{"formula": "trigonal AlAsGaSb", "sg": "No. 156", "case": "(11-20) facet, 4.2 Å film", "xc": "PBE", "electron affinity χ [eV]": 3.7}